Computed values

crystal	symmetry	case	functional	wavenumber of the lowest-lying optical phonon at the Brillouin zone centre (negative if imaginary) [cm⁻¹]
cubic La3OSn	Pm-3m, #221	-	SevenNet-l3i5 (machine-learned potential)	15.10
rhombohedral Ga4InP3Sb2	R3m, #160	at the lattice parameters of InGa4As3Sb2	DFT (r2SCAN)	40.79